First-principles data

compound; space group; system; functional; calculated band-gap energy [eV]
indium gallium aluminum arsenide (InGa₂Al₂As₅); No. 8; -; r²SCAN; 1.0
(001)-oriented intermetallic AgCu₂Sn surface; No. 63; 11.0 Å film; r²SCAN; 0.0